First-principles data

formula, symmetry, system, functional, remark, calculated VBM–CBM gap [eV], measured
LaYO3, P3m1, -3.6% biaxial strain in the (0001) plane, GW (G0W0@PBE), -, 5.84, -
Sr2HgB2O6, R-3m, -2% biaxial strain in the (0001) plane, HSE06@PBE, -, 3.11, -
Cs2CdPbBr6, P4/mmm, "+3% biaxial strain in the (100) plane, other dimensions held", LDA, -, 0.49, -
orthorhombic ordered Mg₀.₇₅Zn₀.₂₅Te, Cmmm, -, HSE06@PBE, -, 0.74, -
orthorhombic FeNi₃, Pmmn, +3% shear deformation between [100] and [001], PBE, -, 0.00, -
cubic ordered Cs₀.₅Li₀.₅TaO₃, Fm3̄m, under 2.5 GPa pressure, LDA, -, 2.03, -
cubic Fe₇Pd, Im3̄m, -, PBE, -, 0.00, -
demicheleite-(Cl) (BiSCl), Pnma, at 1.5 GPa, HSE06, -, 2.48, "BiSCl (SbSI type, Pnma) at ambient pressure: band gap = 1.89 eV"
monoclinic ordered Ge₀.₅Si₂.₅N₄, Pm, (010) plane strained biaxially by -0.8%, GFN1-xTB (tight binding), -, 4.11, -
hexagonal BiLi₃, P6₃/mmc, "-2.4% strain along [0001], no Poisson relaxation", PBE0, -, 1.54, unstrained BiLi3 (Fm-3m): band gap = 0.7 eV (thermal gap)
rhombohedral BiCl₁₂Cs₄Ta, R3̄m, (0001) plane strained biaxially by +0.5%, PBE0@PBE, -, 3.07, -
orthorhombic BrCsI₂Pb, Pmmm, starting symmetry: Pmmm, GW (G0W0@PBE), -, 3.14, -
SnHgS2, R3m, -, HSE06@PBE, -, 0.99, -
tetragonal ordered Mg₀.₂Hg₀.₈S, I4̄, "+3% strain along [110], no Poisson relaxation", HSE06, -, 1.05, -
monoclinic IrLi₂O₃, C2/m, +1% strain applied along the [001] axis, HSE06@PBE, "doubtful: the step to a band edge, which was taken from another method's bands, may not hold here", 1.69, -
rhombohedral Cu₇Mo₃Ti₃, R3m, -, r2SCAN+rVV10, -, 0.00, -